Simulation summary

* Hf2SnC MAX phase (P63/mmc): r²SCAN+rVV10 width of the hyperbolic energy window 0.00 eV, chroma C* 2, color coordinate L* 74, CIELAB red–green component 1, b* -2, lowest plasma energy ħω_p over all polarisations 3.99 eV
* N2 Ti1 Zn1 (#26): DFT (r2SCAN) magnetization M 0.0 μB per atom
* PaNi (Cmcm): DFT-PBEsol magnetization M 0.0 μB per atom
* Ca2 O8 Ti3 (#35): DFT (r2SCAN) total (electronic + ionic) dielectric constant 19
* Be1 P2 Si1 (#115): DFT (r2SCAN) atomic volume 17 A^3/atom
* As1 Se3 Sn4 (#166): DFT (r2SCAN) mass density 6.23 g cm⁻³, E_coh per atom 3.23 eV per atom, density of states at the Fermi level 0.372 per eV per atom
* La4 Th1 (#87): r²SCAN+rVV10 formation energy from the elements 0.0 eV per atom
* Ba7 K1 (#229): PBEsol, quasi-harmonic to first order PBEsol coefficient of linear thermal expansion (CLTE) at room temperature, averaged over the three axes 21.3 10⁻⁶/K, GGA-PBEsol mean Grüneisen coefficient at room temperature 0.72, PBEsol thermal pressure coefficient at room temperature 0.52 MPa/K
* Ga2 Se5 (#4): r²SCAN+D4 mass density 4.72 g cm⁻³
* Cd1 Mg1 Se6 Si2 (#5): hybrid DFT (HSE06) calculated direct band gap 3.40 eV
* La1 Mg4 Pd2 Pt2 (#139): DFT-PBEsol atomic volume 18 A^3/atom
* Tb3AuSnS7 (P63): DFT (r2SCAN) hydrostatic piezoelectric coefficient d_h 11.1 pC/N, minimum principal strain per unit electric field along the polar axis -10.3 pC/N, maximum shear piezoelectric coefficient 33.6 pC/N, highest piezoelectric coupling k² for thickness-shear vibration 11.3 %
* Cs1 P1 S4 Zn1 (#85): hybrid DFT (HSE06) calculated direct band gap 4.04 eV
* B2 ScAl (Pm-3m): PBEsol, Reuss's bound at 300 K PBEsol-calculated K_Reuss at room temperature 77 GPa
* B2 Ba2 Mg1 O6 (#166): DFT (r2SCAN) electronic contribution to the dielectric constant from r2SCAN 3.27
* La1 Lu1 O6 Sc2 (#31): DFT (r2SCAN) calculated direct band gap 4.77 eV
* CuGaS2 (Cm): hybrid DFT (HSE06) formation energy from the elements -0.7 eV per atom
* Ag2InS2I (Cmc21): r²SCAN+rVV10 mass density 5.53 g cm⁻³, E_coh per atom 3.21 eV per atom
* Na1 S2 Sc1 (#160): r²SCAN+rVV10 formation energy from the elements -2.0 eV per atom
* Lu1 Mg2 O6 Sb1 (#146): hybrid DFT (HSE06) formation energy from the elements -2.5 eV per atom
* Na1 S2 Zr1 (#164): DFT (r2SCAN) atomic volume 20 A^3/atom
* 2H-PbI2 (P-3m1): r²SCAN+rVV10 total (electronic + ionic) dielectric constant 17; vs lab value: static permittivity = 20.8 (at 0.5-1 MHz)
* Al1 Ga1 Yb1 (#164): DFT (r2SCAN) atomic volume 21 A^3/atom
* Ag1 Al1 Hg2 Se4 (#121): r²SCAN+D4 formation energy from the elements -0.5 eV per atom
* Li1 O8 Tb1 W2 (#1): DFT (r2SCAN) atomic volume 12 A^3/atom
* Os2AlSi (Fm-3m): DFT-PBE atomic volume 13 A^3/atom
* Ca2 H5 Rh2 (#123): isotropic Eliashberg theory in r²SCAN T_c obtained from the isotropic Eliashberg equations with the r²SCAN functional 0.0 K
* C2 Sn1 Ti3 (#160): DFT-PBEsol ρ(300 K) for 8 nm × 8 nm wire 25.1 uOhm cm
* H2 Li1 P1 (#70): r²SCAN+rVV10 formation energy from the elements -0.3 eV per atom
* Ga2 In1 Lu1 O6 (#2): DD-r²SCANH with spin-orbit coupling calculated E_gap 5.2 eV
* Co1 Sb1 Sc1 (#62): DFT (r2SCAN) mass density 6.93 g cm⁻³, energy relative to competing phases 98 meV/atom, E_coh per atom 4.42 eV per atom, density of states at the Fermi level 0.15 per eV per atom
* B4 C3 Ni4 Y3 (#139): r²SCAN+rVV10 maximum directional plasma frequency ω_p,max 3.45 eV, plasma frequency anisotropy (ω_p,max − ω_p,min) 0.83 eV